Computed values

Compound, Space group, Case, Functional, Remark, Result
In-Ga-O in the amorphous phase (In:Ga at. ratio 1:2), -, "Ga atom (bonded to 5 O at 1.89 to 2.05 Å), defect-free, quenched sample 5", r²SCAN with semicore states, "such values missed their lab check; a learned potential made the glass; the sign means little, as η is near 1", ⁷¹Ga quadrupolar coupling constant C_Q 20.7 MHz
N(CH3)2 adsorbed on Co/Si-terminated CoSi2(110), -, -, rev-vdW-DF2, -, "q_Bader(ads) -0.77 e; adsorbate-induced work function change, one adsorbate per 1.21 nm² -0.67 eV; highest harmonic vibrational frequency of the adsorbate 3038 cm⁻¹"
o-hafnium dioxide, "Pca21, #29", "Ta_Hf-Sc_Hf associate, charge +1, spin 1/2, about C1 symmetry, nucleus: O with 2 Hf at 2.02 to 2.12 Å and 1 Sc at 2.14 Å, 2.67 Å from the atom with the most spin", HSE06, the electron may be partly the host's own, ¹⁷O hyperfine coupling (A_xx + A_yy + A_zz)/3 -6.44 MHz; ¹⁷O anisotropic hfi parameter (A∥ − a)/2 -7.48 MHz; site spin magnetisation (Voronoi-cell integration) 0.042 electrons; spin-up minus spin-down s occupation in the atom's PAW sphere 0.001 electrons; net p-electron spin within the atom's projector augmented-wave sphere 0.038 electrons
TiSi, Pnma, Au on Ti's site, optB86b-vdW on r²SCAN geometries, not checked against measurements, solution energy of Au relative to bulk Au and bulk Ti 3.23 eV
transition state for the gas-phase abstraction reaction Ga(C2H5)3 + CF3 → Ga(CH3CH)(C2H5)2 + CHF3, -, doublet path, ωB97X-D3(BJ), -, imaginary frequency magnitude 1343 cm⁻¹; Hirshfeld charge of the first reactant fragment 0.03 e; fragment spin population of reactant 1 0.46
"amorphous mixed oxide of indium, gallium and zinc in the atomic proportions 1:1:2", -, "O atom (bonded to 1 Ga and 2 Zn; 3.43 Å from the defect) at an O vacancy with one H 4.3 Å away (charge -1; as H on metal; the missing O was bonded to 2 In and 2 Zn; the metals nearest to the vacant site are In at 1.7 Å, Zn at 1.9 Å, Zn at 2.0 Å, Zn at 2.6 Å and Zn at 3.3 Å)", LAK on r²SCAN geometries, "such values missed their lab check; a learned potential made the glass; it may ionize in a larger cell; metals trap two of the electrons, and in HSE06 such forms are almost never as stable as charge +1; includes a lasting rearrangement of the glass", ¹⁷O C_Q 3.92 MHz
ordered Hf0.5Zr0.5O2, "Pc, #7", "Si_Hf-Si_Hf associate, polar orthorhombic phase, Hf and Zr in alternate (001) planes, charge +1, spin 1/2, about C1 symmetry, nucleus: Zr with 7 O at 2.05 to 2.66 Å, 2.66 Å from the atom with the most spin", r²SCAN on HSE06 geometries, "a lower, rearranged state exists; the isotropic part is numerically unsure by about 3 MHz; the isotropic part lacks core polarization; in a test radical the isotropic part was over 25% off the all-electron value", a_iso(⁹¹Zr) 2.73 MHz
WN, Pm-3m, He trapped at a vacancy of N, r²SCAN+rVV10 on rescaled r²SCAN geometries, not checked against measurements; a site further from the vacancy may bind it more, log10 of the vacancy-to-host-atom ratio at which half of the helium is trapped at 100 °C -1.8; log10 of the vacancy-to-host-atom ratio at which half of the helium is trapped at 400 °C -1.5; log10 of the vacancy-to-host-atom ratio at which half of the helium is trapped at 800 °C -1.4
otherwise H-passivated C(110) diamond surface, -, "reaction SiH2(g) → SiH2* (addition to dangling bonds; the Si atom bridges the two sites) at two bonded surface atoms (bare C and bare C), 1.07 nm² cell", rev-vdW-DF2//r²SCAN+rVV10, not checked against measurements; a structure isn't fully relaxed; one of the step's bonds has already formed, E_ads of the unreacted molecule (negative = bound) -2.01 eV
pristine InP(110), -, "F atom (in F3S, which has no bond to the surface; bonded to S; F-S 1.53 Å) of reacted SF6 (split into F3S (with no bond to the surface), 2 × F (on In) and F (on P)), coverage 0.68 per nm²", PBEsol ΔSCF on r²SCAN+rVV10 geometries, "its lab check passed, but had no case like this; other products may be lower; less sure, as electrons probably drifted into a level that the hole pulls down; a charge-transfer final state, so the main line may lie higher", "F 1s core-level binding energy (CLBE, from the surface's pre-adsorption vacuum level, aligned to one measured peak) 693.03 eV"
Pd2In, "Pnma, #62", -, r²SCAN with spin–orbit coupling + Boltzmann transport, the same calculation in r2SCAN missed its lab check, "ρ_a(295 K), phonon-limited 24.7 uOhm cm; b-axis phonon-limited resistivity at 295 K 10.4 uOhm cm; phonon-limited electrical resistivity along c at 295 K 7.52 uOhm cm; phonon-limited electrical resistivity at 295 K, averaged over directions 11.1 uOhm cm"
elemental silicon, "Fd-3m, #227", "Ru dopant on the Si lattice site at the positive (interstitial) Frank partial, Burgers vector 1/3⟨111⟩, line along ⟨110⟩, fault plane (111), core structure: 5/7 ring, with every atom fourfold, one defect per 15.4 Å of line", r2SCAN, -, "d_NN(Ru) at the dislocation core, q = 0 2.23 Å; Loewdin partial charge of the ruthenium atom at the dislocation core, for overall defect charge 0 0.11 e; distance of the lowest-energy site from the dislocation core centre, charge state 0 0.9 Å; Voronoi excess volume, before segregation, of its most favourable core site at charge 0 -3.9 %"